Q: What does GFN1-xTB (tight binding) give for monoclinic Al3As2GaP2 (Pm) (+1% biaxial strain in the (001) plane)?
A: The ΔE vs. the undeformed cell is 1.772 meV per atom and the average in-plane stress (tensile positive) is 1.289 GPa.

Q: What does Stillinger-Weber (force field) give for rhombohedral Hg5S3Se2 (R3m) (+1% biaxial strain in the (0001) plane)?
A: The ΔE vs. the undeformed cell is 1.630 meV per atom and the average in-plane stress (tensile positive) is 0.989 GPa.

Q: What does revPBE give for GaAs (gallium monoarsenide) (-3% biaxial strain in the (001) plane)?
A: The ΔE vs. the undeformed cell is 15.09 meV per atom and the average in-plane stress (tensile positive) is -3.424 GPa.

Task: estimate the PET-OMAD-S+D3(BJ) (machine-learned potential) result for orthorhombic SbSI (antimony sulphoiodide) (Pnma) (+1.5% shear strain between [010] and [100]).
Answer: ΔE vs. the undeformed cell 0.364 meV per atom and shearing stress (τ) 0.306 GPa

Task: estimate the DFT-LDA result for orthorhombic BaO6SrZr2 (Pmm2) (+1.2% uniaxial strain along [001]).
Answer: ΔE vs. the undeformed cell 1.271 meV per atom and applied uniaxial stress (σ > 0 for tension) 2.501 GPa

Task: estimate the r2SCAN+D3(BJ)-ATM result for triclinic Al2As3Ga4P3 (P1) (-1% uniaxial strain along [010]).
Answer: ΔE vs. the undeformed cell 0.956 meV per atom and applied uniaxial stress (σ > 0 for tension) -1.386 GPa

Task: estimate the MACE-MPA-0 (machine-learned potential) result for a two-dimensional structure of WS2 (tungsten(IV) sulfide) (+6% uniaxial strain along a shortest lattice vector, other dimensions held).
Answer: ΔE vs. the undeformed cell 30.37 meV per atom and uniaxial stress as force per unit width (positive for tension) 4.907 N/m

Task: estimate the GGA-PBE result for trigonal Al2GaN3 (P3m1) (+0.75% biaxial strain in the (10-10) plane).
Answer: ΔE vs. the undeformed cell 1.506 meV per atom and average in-plane stress (tensile positive) 2.874 GPa

Q: What does GGA-PBEsol give for YSc4GaN6 (P4mm) (-1% uniaxial strain along [001])?
A: The ΔE vs. the undeformed cell is 0.828 meV per atom and the applied uniaxial stress (σ > 0 for tension) is -2.126 GPa.

Task: estimate the PET-OMat-S (machine-learned potential) result for rhombohedral AgAl4Ni2Ru (R-3m) (+1.2% biaxial strain in the (0001) plane).
Answer: ΔE vs. the undeformed cell 3.447 meV per atom and average in-plane stress (tensile positive) 3.355 GPa

Q: What does DFT-LDA give for tetragonal BaTiO3 (P4mm) (+1% uniaxial strain along [100])?
A: The ΔE vs. the undeformed cell is 0.954 meV per atom and the applied uniaxial stress (σ > 0 for tension) is 2.541 GPa.

Q: What does MACE-MPA-0 (machine-learned potential) give for monoclinic Ge2Ni3PdSi2 (Pm) (+3% uniaxial strain along [001])?
A: The ΔE vs. the undeformed cell is 4.243 meV per atom and the applied uniaxial stress (σ > 0 for tension) is 3.427 GPa.